DFT results

At the the learned potential PET-OMATPES, at its own relaxed structure and not DFT's level, Na₂Co₂Al₂O₇ (P3̄1m) shows an equilibrium volume predicted by a machine-learned interatomic potential of 10.14 Å^3/atom, a ML-potential energy of formation for structures optimised with the same potential of -2.171 eV per atom and a MLIP energy above competing phases (MLIP-relaxed structures) of 78 meV/atom.

At the the learned potential PET-OMATPES, at its own relaxed structure and not DFT's level, KNaFeO3 (C2/m) shows an equilibrium volume predicted by a machine-learned interatomic potential of 11.65 Å^3/atom, a ML-potential energy of formation for structures optimised with the same potential of -1.572 eV per atom and a MLIP energy above competing phases (MLIP-relaxed structures) of 89 meV/atom.

At the the learned potential PET-OMATPES, at its own relaxed structure and not DFT's level, K₅Ni₂Sn₅As₆ (P3m1) shows an equilibrium volume predicted by a machine-learned interatomic potential of 27.36 Å^3/atom, a ML-potential energy of formation for structures optimised with the same potential of -0.438 eV per atom and a MLIP energy above competing phases (MLIP-relaxed structures) of 49 meV/atom.

According to the learned potential PET-MAD, at its own relaxed structure and not DFT's, NaRhSe (P4/nmm) has an equilibrium volume predicted by a machine-learned interatomic potential of 18.97 Å^3/atom, a ML-potential energy of formation for structures optimised with the same potential of -0.551 eV per atom and a MLIP energy above competing phases (MLIP-relaxed structures) of 250 meV/atom.

At the the learned potential PET-OMATPES, at its own relaxed structure and not DFT's level, Tl2NiSbO5 (P1) shows an equilibrium volume predicted by a machine-learned interatomic potential of 16.08 Å^3/atom, a ML-potential energy of formation for structures optimised with the same potential of -1.149 eV per atom and a MLIP energy above competing phases (MLIP-relaxed structures) of 57 meV/atom.

At the the learned potential PET-MAD, at its own relaxed structure and not DFT's level, Ac₃SiBi₂ (P3̄m1) shows an equilibrium volume predicted by a machine-learned interatomic potential of 39.00 Å^3/atom, a ML-potential energy of formation for structures optimised with the same potential of -0.954 eV per atom and a MLIP energy above competing phases (MLIP-relaxed structures) of 65 meV/atom.

At the the learned potential PET-MAD, at its own relaxed structure and not DFT's level, ThP₂O₆Cl₂ (P2₁/c) shows an equilibrium volume predicted by a machine-learned interatomic potential of 16.97 Å^3/atom, a ML-potential energy of formation for structures optimised with the same potential of -2.628 eV per atom and a MLIP energy above competing phases (MLIP-relaxed structures) of 37 meV/atom.

At the the learned potential PET-OMATPES, at its own relaxed structure and not DFT's level, YFe₃N₃ (P6₃/mmc) shows an equilibrium volume predicted by a machine-learned interatomic potential of 11.84 Å^3/atom, a ML-potential energy of formation for structures optimised with the same potential of -0.413 eV per atom and a MLIP energy above competing phases (MLIP-relaxed structures) of 192 meV/atom.

According to the learned potential PET-OMATPES, at its own relaxed structure and not DFT's, Cr₂Mn₂CAs₂ (I4/mmm) has an equilibrium volume predicted by a machine-learned interatomic potential of 14.20 Å^3/atom, a ML-potential energy of formation for structures optimised with the same potential of -0.275 eV per atom and a MLIP energy above competing phases (MLIP-relaxed structures) of 81 meV/atom.

According to the learned potential PET-OMATPES, at its own relaxed structure and not DFT's, CrV2MoO6 (Pc) has an equilibrium volume predicted by a machine-learned interatomic potential of 10.32 Å^3/atom, a ML-potential energy of formation for structures optimised with the same potential of -2.329 eV per atom and a MLIP energy above competing phases (MLIP-relaxed structures) of 59 meV/atom.

At the the learned potential PET-MAD, at its own relaxed structure and not DFT's level, CaCuTi2O6 (I-4m2) shows an equilibrium volume predicted by a machine-learned interatomic potential of 12.02 Å^3/atom, a ML-potential energy of formation for structures optimised with the same potential of -2.764 eV per atom and a MLIP energy above competing phases (MLIP-relaxed structures) of 120 meV/atom.

At the the learned potential PET-OMATPES, at its own relaxed structure and not DFT's level, Sc₆Ni₈Pt₈Si₇ (Fm3̄m) shows an equilibrium volume predicted by a machine-learned interatomic potential of 14.08 Å^3/atom, a ML-potential energy of formation for structures optimised with the same potential of -0.904 eV per atom and a MLIP energy above competing phases (MLIP-relaxed structures) of 76 meV/atom.